{"formula": "Hf₂Ta₂WRu", "sg": "Pmm2, no. 25", "case": "2 + 2 superlattice", "xc": "MACE-MPA-0 (machine-learned potential)", "shear modulus (Hill average) [GPa]": 59.96, "Young's modulus (Hill average) [GPa]": 163.6, "Poisson's ratio (Hill average)": 0.364, "longitudinal speed of sound in a polycrystal [km/s]": 4.271, "transverse speed of sound in a polycrystal [km/s]": 1.976, "elastic Debye temperature [K]": 252.4}
{"formula": "VRu₂Zn", "sg": "Fm3̄m, no. 225", "xc": "AM05", "density of states within about 0.4 eV of the Fermi level [states/eV per atom]": 0.828}
{"formula": "ReWTe₄", "sg": "P3̄m1, no. 164", "case": "2 + 2 superlattice", "xc": "TASK", "density of states within about 0.4 eV of the Fermi level [states/eV per atom]": 0.227, "spin polarisation near the Fermi level [%]": 70.23, "largest spin moment on one atom [μB]": 1.200}
{"formula": "Sb₂SSe₂", "case": "2D sheet", "xc": "MGGAC", "electron affinity [eV]": 4.7}